First-principles data

Q: What does HSE12s give for CaLa2RuO6 (space group P21/c) (remark: doubtful)?
A: The calculated maximum gap around the Fermi energy is 2.506 eV.

Task: estimate the vdW-DF-cx result for Bi incorporated on the Cu sublattice ($\mathrm{Bi_{Cu}}$) in chalcopyrite CuGaTe$_2$ (1 of 8 replaced) (remark: doubtful: it includes the strain energy of another functional's geometry).
Answer: substitution energy E$_{sub}$ 2.16 eV

Q: What does HSE give for a neutral Zr-on-Bi antisite ($\mathrm{Zr_{Bi}}$) in Bi1 Hf1 Zr1 (space group I4mm, #107) (27-site supercell, all Δμ = 0 relative to the elemental phases) (remark: doubtful: it includes the strain energy of another functional's geometry)?
A: The formation energy E$_f$ is 1.46 eV.

Task: estimate the r²SCAN result for Ga substituting for Sn in D019 Ti3Sn (space group P63/mmc) (1 in 6).
Answer: a-axis lattice constant 5.856 Å, cell length c 4.730 Å, mean distance between the dopant and its 12 nearest neighbours 2.869 Å and change in average atomic volume -1.510 %

Task: estimate the r2SCAN+rVV10 result for Mn2Sn3O8 (space group C2/m).
Answer: largest atomic spin magnetic moment 4.288 μB

Q: What does LDA give for a (101) film of Ir1 Ta1 (t$_{film}$ ≈ 11 Å, surface ∥ parent {210}_cubic)?
A: The electron work function is 4.49 eV.

Task: estimate the BEEF-vdW result for Au1 Mn2 Rh1 Sb2 (space group P$\bar{4}$m2, #115).
Answer: cell volume per atom 21.1 A^3/atom

Task: estimate the r²SCAN result for Cu incorporated on the Ni sublattice ($\mathrm{Cu_{Ni}}$) in Ni1 Rh2 Sn1 (space group Fm$\bar{3}$m, #225) (1 of 8 replaced) (remark: doubtful: the cells may be in different spin or electronic states, so their differences needn't come from the stated change).
Answer: electronic density of states near the Fermi level (within about 0.4 eV) 0.693 states/eV per atom, spin polarization near the Fermi level -58.61 % and net spin magnetization integrated over the cell 9.529 μB